Computed values

r2SCAN0 gives double perovskite Ba2ScNbO6 a calculated electronic band gap of 5.23 eV.

HSEsol gives Al3AsSb2 (space group Imm2, #44) a calculated electronic band gap of 1.70 eV.

HSE predicts that CsRbSnCl6 (space group F-43m, #216) has a calculated electronic band gap of 3.94 eV.

GGA-PBEsol predicts that an atomically thin sheet of NbSSe (ε_yy = +4.5%, other strain components zero, y in-plane and ⊥ shortest lattice vector) has a calculated electronic band gap of 0.00 eV.

r²SCAN gives BFO (BiFeO3) (space group R3c, #161) (NSP calculation) a calculated electronic band gap of 0.00 eV.

HSE06@PBE predicts that AuSi2N3 (space group Cmc21, #36) (+1.2% isotropic strain within the (100) plane) has a calculated electronic band gap of 2.83 eV.

HSE gives wurtzite GaAs (space group P63mc) (+1.5% biaxial strain in the (0001) plane) a calculated electronic band gap of 1.15 eV. As measured, unstrained GaAs (phase not stated) has a band gap of 1.42 eV (crystalline material).

GW (G0W0@PBE) gives In2GaP3 (space group P3m1) a calculated electronic band gap of 1.16 eV.

optB88-vdW predicts that KLaSn2O6 (space group P4/mmm, #123) (+2.4% isotropic strain within the (001) plane) has a calculated electronic band gap of 0.88 eV.

GW (G0W0@PBE) predicts that wurtzite MgTe (space group P63mc) (+1% biaxial strain in the (0001) plane) has a calculated electronic band gap of 3.49 eV. Experiment gives unstrained MgTe (β, wurtzite, P63mc) a band gap of 3.49 eV (direct).

GGA-PBEsol predicts that ordered CoNiSi0.5Ge0.5 (space group Pm, #6) has a calculated electronic band gap of 0.00 eV.

RPBE predicts that AlB3N2P2 (space group P3m1, #156) (at 1 GPa) has a calculated electronic band gap of 0.00 eV.

GGA-PBE predicts that ordered Si0.5Sn0.5 (space group I-4m2, #119) (at 6 GPa) has a calculated electronic band gap of 0.00 eV.

DFT-LDA predicts that ordered Na0.5Li2.5P (space group P3m1, #156) (-1% isotropic strain within the (0001) plane) has a calculated electronic band gap of 0.79 eV.

r²SCAN gives orthorhombic LaInO3 (space group Pnma) (+2% biaxial strain in the (001) plane, other dimensions held) a calculated electronic band gap of 2.99 eV.

WC predicts that Ti4CrAlN2 (space group P-6m2, #187) has a calculated electronic band gap of 0.00 eV.

HSE06@PBE gives alpha-germanium monotelluride (space group R3m, #160) (-1.5% isotropic strain within the (0001) plane) a calculated electronic band gap of 0.44 eV. As measured, unstrained GeTe (R3m) has an optical gap of 0.5 eV.

PBE0@PBE gives Zr2N2O (space group P21/m, #11) a calculated electronic band gap of 2.85 eV.

HSE03 gives Mg3Zn5O8 (space group P3m1) (P3m1 order with 12% unlike pairs) a calculated electronic band gap of 2.62 eV.

HSE06@PBE predicts that ordered Zn0.5Cd0.5SnO3 (space group R3, #146) (under uniaxial strain of +3.6% in the [0001] direction, other dimensions fixed) has a calculated electronic band gap of 2.58 eV.

GGA-PBEsol predicts that TiSi2O6 (space group C222) (at 2 GPa) has a calculated electronic band gap of 4.30 eV.

GGA-PBEsol gives Li2PtSb (space group F-43m, #216) (fixed Li2PtGa cell) a calculated electronic band gap of 0.00 eV.

PBE0@PBE gives ordered NaTa0.5Nb0.5O3 (space group Fm-3m, #225) a calculated electronic band gap of 4.47 eV.

GGA-PBEsol gives GdGa2AlO6 (space group R3, #146) (uniaxial [0001] strain of +1.5%) a calculated electronic band gap of 3.20 eV.